Calculated properties

CaNiCu2 (R3m); PBEsol; density of electronic states g(E) within roughly 0.2 eV on either side of the Fermi level: 0.449 states/eV per atom; avg. Fermi velocity v_F: 5.580 10⁵ m/s; arithmetic mean of the Voigt and Reuss shear moduli: 33.45 GPa; Hill Young's modulus E_H: 86.80 GPa; C11: 183.8 GPa; C12: 66.20 GPa
YCu2Al3 (P6/mmm); HSE06 (remark: doubtful: it includes the strain energy of another functional's geometry); formation enthalpy: -0.48 eV per atom
PdAu2In (Fm-3m); PBEsol; density of electronic states g(E) within roughly 0.2 eV on either side of the Fermi level: 0.329 states/eV per atom; avg. Fermi velocity v_F: 11.55 10⁵ m/s; ΔE relative to P4/mmm: 66.53 meV/atom
tetragonal rutile vanadium dioxide, +1% [110] uniaxial strain; r2SCAN (remark: without LO-TO splitting); ω_max(Γ): 633 cm-1 [expt.: unstrained VO2 (low-temperature phase, P21/c): highest zone-centre phonon = 710 cm⁻¹ (infrared-active, E perpendicular to a_m, infrared spectroscopy)]
ZrNbSe4 (I-4m2); HSE06; calculated bandgap energy: 0.00 eV
Ti2Cu5Pd (I4/mmm); PBEsol+DMFT; calculated bandgap energy: 0.00 eV
ordered InTe0.5S0.5 (P1); r2SCAN+D3(BJ); volume per atom: 28.9 Å^3/atom
CaPdTe (F-43m); PBEsol; aggregate compressional wave velocity V_P: 4.234 km s⁻¹; v_t (polycrystal): 2.269 km s⁻¹; Debye temperature Θ_D from the average sound velocity: 262.6 K
Li5Br4F (R-3m); AM05; harmonic mean of the directional hole effective masses: 1.111 m_0
LaZr3 (Pmm2); r2SCAN+D3(BJ); volume per atom: 25.5 Å^3/atom
KAlPH (P63mc); PBEsol; theoretical density: 2.048 g cm⁻³; average distance from each atom to its closest neighbor: 2.072 Å; lattice parameter a: 3.922 Å; c-axis lattice parameter: 11.94 Å; mean K-site bond distance (CN = 3): 2.563 Å
CdHg4Se3Te2 (Imm2), biaxial ε_∥ = +0.8%, (001) plane; Stillinger-Weber (force field); volume per atom: 30.5 Å^3/atom